First-principles data

HfPtSi (Pnma), (210) surface by r2SCAN → work function Φ 4.42 eV
Ag$_2$HgSnSe$_2$S$_2$ (C2, monoclinic) by r2SCAN+rVV10 → D$_{calc}$ 6.11 g/cm^3, energy relative to the most stable decomposition products 29 meV atom⁻¹, cohesive energy 3.04 eV atom⁻¹